BeCd7PbSi7As12P4 (P1) | B3LYP | magnetization M: 0.00 Bohr magnetons per atom
Hf5TiO12 (P1) | r2SCAN | magnetization M: 0.00 Bohr magnetons per atom
Dy2MgHfO6 (P21/c) | r2SCAN | calculated density: 8.60 g cm⁻³ | energy relative to the most stable decomposition products: 34 meV/atom
SiSe2 (I-42d) | r2SCAN | compression modulus: 4 GPa
Ba3PtSe (P3m1) | r²SCAN+rVV10 | G: 8 GPa | E: 21 GPa
Cr3MoO6(01-12) slab (R3) | r²SCAN+U | specific surface energy: 1.60 J/m^2
YThGe2 (Cmcm) | r2SCAN | ΔEf: -0.93 eV per atom
Pb2Sc7N6 (P63/mmc) | r²SCAN+rVV10 | ΔEf: -1.83 eV per atom
LaThIrPt5Ga (Cm) | r2SCAN | computed VBM–CBM gap: 0.00 eV
B5Se2S3 (R-3m) | HSE06 | computed minimum direct band gap: 3.60 eV
Hf3Ta2Si3N (P63/mcm), (11-20) surface | r2SCAN | E_vac − EF: 4.49 eV
As4S4 (C2/c), (10-1) surface | r²SCAN+rVV10 | specific surface energy: 0.18 J/m^2
Li2PtAl2 (P-3m1) | r2SCAN | magnetization M: 0.00 Bohr magnetons per atom
Li2TeO4 (C2/c) | r²SCAN+rVV10 | calculated density: 4.59 g cm⁻³ | energy relative to the most stable decomposition products: 56 meV/atom | cohesive energy Ec: 4.12 eV per atom; vs measured: Li2TeO4 (tetragonal, distorted inverse spinel, P4122): density = 4.48 g/cm³ (measured density)
ThAgPO (P4/nmm) | r2SCAN | compression modulus: 127 GPa
Ba38O39 (I4/m) | r2SCAN | ΔEf: -2.71 eV per atom
K2CuVTe4 (Fddd), temperature: 300, carriers: electrons, doping: 19 | r2SCAN | computed Eg (with SOC): 0.32 eV
Bi2TeO6 (P212121) | HSE06 | magnetization M: 0.00 Bohr magnetons per atom
Ni2ZnGe3(10-14) slab (R-3m), treated as non-magnetic | r2SCAN | E_vac − EF: 4.69 eV
PbCu2SiS4 (Ama2) | HSE06 | average volume per atom: 20.4 Å3/atom
PtSeO3 (C2/m) | HSE06+D3 | magnetization M: 0.00 Bohr magnetons per atom
Lu3Al5O12 (Ia-3d) | HSE06 | computed VBM–CBM gap: 6.64 eV; vs measured: band gap = 7.0 eV (garnet)
K2In2GeSe6(201) slab (Cc) | r²SCAN+rVV10 (remark: perhaps lowered by a distortion) | specific surface energy: 0.37 J/m^2
MnAt2 (P-3m1) | r²SCAN+rVV10 | maximum local magnetic moment: 4.56 Bohr magnetons | saturation magnetisation μ_0M_s: 0.00 T | lowest energy among non-FM spin configurations, referenced to FM: -6 meV per magnetic atom
famatinite-type InGa3P4 (I-42m) | HSE06+D3 | average volume per atom: 20.9 Å3/atom
Sn12Ge4Si (Fd-3m), (331) surface | r2SCAN | specific surface energy: 0.61 J/m^2
BaAgCuGeS4 (I-4) | HSE06 | computed VBM–CBM gap: 1.95 eV
Dy3ThV4O12 (P21/m) | r2SCAN (remark: 4f moments left out; the magnetic order is undecided) | magnetization M: 0.21 Bohr magnetons per atom
Ca5Pd2Ge (I4/mcm) | r2SCAN | average volume per atom: 26.5 Å3/atom
Cs2Na2SnSi11As10P2 (Pm) | r2SCAN | calculated density: 3.30 g cm⁻³ | energy relative to the most stable decomposition products: 22 meV/atom | cohesive energy Ec: 3.64 eV per atom
Hf4Ti3In2PbB6N2 (P3m1) | r2SCAN | average surface energy γ_avg of the Wulff particle: 0.63 J/m^2 | surface area fraction of the dominant form on the equilibrium crystal shape: 80 % | flatness of the Wulff construction: 7.74 | elongation of the equilibrium crystal shape: 1 | Wulff shape sphericity Ψ: 0.51 | formation energy of a 5-nanometer particle: -0.891 eV per atom
(CO2)(TeF6)2 (C2/m), (021) surface | r²SCAN+rVV10 | specific surface energy: 0.10 J/m^2